r2SCAN+rVV10 predicts that Ba2PI (#166) has a pressure coefficient of the mean refractive index of 30.62 10⁻³ per GPa, a max. stress optical coefficient (SOC) of 17.5 per TPa, a largest longitudinal-mode acousto-optic figure of merit of 37.6 10⁻¹⁵ s³/kg and a largest Brillouin scattering figure of merit n⁷p²/ρv of 810.7 10⁻⁹ m² s/kg. r2SCAN+rVV10 predicts that ordered Na0.5Li0.5MgAs (#115) has a pressure coefficient of the mean refractive index of -13.09 10⁻³ per GPa, a max. stress optical coefficient (SOC) of 18.54 per TPa, a largest longitudinal-mode acousto-optic figure of merit of 14.16 10⁻¹⁵ s³/kg and a largest Brillouin scattering figure of merit n⁷p²/ρv of 123.4 10⁻⁹ m² s/kg. r2SCAN+rVV10 predicts that CsAsH2 (#63) has a pressure coefficient of the mean refractive index of 64.11 10⁻³ per GPa, a max. stress optical coefficient (SOC) of 33.45 per TPa, a largest longitudinal-mode acousto-optic figure of merit of 143.93 10⁻¹⁵ s³/kg and a largest Brillouin scattering figure of merit n⁷p²/ρv of 1376 10⁻⁹ m² s/kg. r2SCAN+rVV10 predicts that AgZr2(PO4)3 (R-3c) has a pressure coefficient of the mean refractive index of 0.93 10⁻³ per GPa, a max. stress optical coefficient (SOC) of 6.1 per TPa, a largest longitudinal-mode acousto-optic figure of merit of 0.39 10⁻¹⁵ s³/kg and a largest Brillouin scattering figure of merit n⁷p²/ρv of 24.8 10⁻⁹ m² s/kg. r2SCAN+rVV10 gives cesium dichloroiodide (CsICl2) (#166) a pressure coefficient of the mean refractive index of 49.14 10⁻³ per GPa, a max. stress optical coefficient (SOC) of 33.3 per TPa, a largest longitudinal-mode acousto-optic figure of merit of 71.18 10⁻¹⁵ s³/kg and a largest Brillouin scattering figure of merit n⁷p²/ρv of 925.5 10⁻⁹ m² s/kg. DFT (PBEsol) predicts that BiK3S3 (#198) has a pressure coefficient of the mean refractive index of 68.86 10⁻³ per GPa, a max. stress optical coefficient (SOC) of 36.06 per TPa, a largest longitudinal-mode acousto-optic figure of merit of 117.94 10⁻¹⁵ s³/kg and a largest Brillouin scattering figure of merit n⁷p²/ρv of 913.3 10⁻⁹ m² s/kg. r2SCAN+rVV10 gives RbSbP2S6 (#4) a pressure coefficient of the mean refractive index of 87.96 10⁻³ per GPa, a max. stress optical coefficient (SOC) of 80.81 per TPa, a largest longitudinal-mode acousto-optic figure of merit of 307.73 10⁻¹⁵ s³/kg and a largest Brillouin scattering figure of merit n⁷p²/ρv of 2596 10⁻⁹ m² s/kg. r2SCAN+rVV10 gives RbCuSe (Cmcm) a pressure coefficient of the mean refractive index of 39.58 10⁻³ per GPa, a max. stress optical coefficient (SOC) of 41.2 per TPa, a largest longitudinal-mode acousto-optic figure of merit of 84.65 10⁻¹⁵ s³/kg and a largest Brillouin scattering figure of merit n⁷p²/ρv of 1330.7 10⁻⁹ m² s/kg. r2SCAN+rVV10 predicts that GaCsSe2-mC16 (#15) has a pressure coefficient of the mean refractive index of 59.29 10⁻³ per GPa, a largest longitudinal-mode acousto-optic figure of merit of 130.13 10⁻¹⁵ s³/kg and a largest Brillouin scattering figure of merit n⁷p²/ρv of 926.8 10⁻⁹ m² s/kg. r2SCAN+rVV10 predicts that Rb2H2TeSe (#6) has a pressure coefficient of the mean refractive index of 60.05 10⁻³ per GPa, a max. stress optical coefficient (SOC) of 41.7 per TPa, a largest longitudinal-mode acousto-optic figure of merit of 177.98 10⁻¹⁵ s³/kg and a largest Brillouin scattering figure of merit n⁷p²/ρv of 1694.7 10⁻⁹ m² s/kg. r2SCAN+rVV10 predicts that silver tetraiodozincate (Ag2ZnI4) (#82) has a pressure coefficient of the mean refractive index of 44.65 10⁻³ per GPa, a max. stress optical coefficient (SOC) of 74.37 per TPa, a largest longitudinal-mode acousto-optic figure of merit of 100.6 10⁻¹⁵ s³/kg and a largest Brillouin scattering figure of merit n⁷p²/ρv of 957.3 10⁻⁹ m² s/kg. r2SCAN+rVV10 gives TlIO3 (R3m) a pressure coefficient of the mean refractive index of 40.58 10⁻³ per GPa, a max. stress optical coefficient (SOC) of 35.6 per TPa, a largest longitudinal-mode acousto-optic figure of merit of 87.78 10⁻¹⁵ s³/kg and a largest Brillouin scattering figure of merit n⁷p²/ρv of 1159.5 10⁻⁹ m² s/kg. r2SCAN+rVV10 gives LiClF2 (#5) a pressure coefficient of the mean refractive index of 33.09 10⁻³ per GPa, a max. stress optical coefficient (SOC) of 45.2 per TPa, a largest longitudinal-mode acousto-optic figure of merit of 42.78 10⁻¹⁵ s³/kg and a largest Brillouin scattering figure of merit n⁷p²/ρv of 813 10⁻⁹ m² s/kg. r2SCAN+rVV10 gives CaOHI (#12) a pressure coefficient of the mean refractive index of 17.46 10⁻³ per GPa, a max. stress optical coefficient (SOC) of 16.77 per TPa and a largest longitudinal-mode acousto-optic figure of merit of 13.4 10⁻¹⁵ s³/kg. r2SCAN+rVV10 predicts that CsZr2(PO4)3 (R-3c) has a pressure coefficient of the mean refractive index of 1.07 10⁻³ per GPa, a max. stress optical coefficient (SOC) of 5.9 per TPa, a largest longitudinal-mode acousto-optic figure of merit of 0.42 10⁻¹⁵ s³/kg and a largest Brillouin scattering figure of merit n⁷p²/ρv of 21.1 10⁻⁹ m² s/kg. r2SCAN+rVV10 predicts that P3NSe3 (R3) has a pressure coefficient of the mean refractive index of 119.43 10⁻³ per GPa, a max. stress optical coefficient (SOC) of 47.67 per TPa, a largest longitudinal-mode acousto-optic figure of merit of 507.8 10⁻¹⁵ s³/kg and a largest Brillouin scattering figure of merit n⁷p²/ρv of 9528.1 10⁻⁹ m² s/kg. DFT (r2SCAN) gives AlNaTe2 (#122) a pressure coefficient of the mean refractive index of 30.04 10⁻³ per GPa, a max. stress optical coefficient (SOC) of 97.29 per TPa, a largest longitudinal-mode acousto-optic figure of merit of 52.12 10⁻¹⁵ s³/kg and a largest Brillouin scattering figure of merit n⁷p²/ρv of 671.9 10⁻⁹ m² s/kg. r2SCAN+rVV10 predicts that Na3AuTe2 (Ibam) has a pressure coefficient of the mean refractive index of 34.70 10⁻³ per GPa, a max. stress optical coefficient (SOC) of 76.67 per TPa, a largest longitudinal-mode acousto-optic figure of merit of 119 10⁻¹⁵ s³/kg and a largest Brillouin scattering figure of merit n⁷p²/ρv of 1312.5 10⁻⁹ m² s/kg. DFT (r2SCAN) gives ScNaCs2H6 (#225) a pressure coefficient of the mean refractive index of 26.08 10⁻³ per GPa, a max. stress optical coefficient (SOC) of 13.22 per TPa, a largest longitudinal-mode acousto-optic figure of merit of 14.84 10⁻¹⁵ s³/kg and a largest Brillouin scattering figure of merit n⁷p²/ρv of 262.3 10⁻⁹ m² s/kg.